Compound & Symmetry & Method & Magnetization M [μB/atom] \\
\hline
Al2GaMn2 & P4/m & DFT-PBE & 0.96 \\